PBEsol gives Li<sub>2</sub>CN<sub>2</sub> (I4/mmm, no. 139) an electron effective mass of 0.74 m_0.

revPBE gives the rubidium bismuth sulfide RbBiS<sub>2</sub> (R-3m, no. 166) an electron effective mass of 0.25 m_0.

BLYP predicts that MgGeO<sub>3</sub> ilmenite (at a pressure of 12 GPa) has an electron effective mass of 0.37 m_0.

PBE predicts that hexagonal Li<sub>3</sub>P has an electron effective mass of 0.30 m_0.